First-principles data

Task: estimate the DFT-PBE result for the (100) face of rutile-type ZrO2 [P42/mnm] (d_slab = 12.3 Å).
Answer: valence band maximum below the vacuum level 7.51 eV

Q: What does rev-vdW-DF2 give for a neutral Te-site vacancy (V(Te)) (site 5 of 9) in a sheet of Bi5 Sb1 Te9 (supercell of 30 atoms)?
A: The valence band maximum below the vacuum level is 5.09 eV.